rev-vdW-DF2 predicts that Co(tmeda) adsorbed on Al/Co-terminated CoAl(110) precovered with 5.5 AlCl per nm² (0.91 nm² cell, tmeda: tetramethylethylenediamine) (remark: an adsorbed state may be short-lived) has a shortest interfacial Co–Al bond, adsorbate Co to surface Al of 2.41 Å, a d_min(Co_ads-Co_surf) of 2.61 Å, a r(Co–N) within the adsorbate of 2.04 Å, a longest intra-adsorbate C-N bond length of 1.49 Å and a C–C bond length in the adsorbate of 1.52 Å.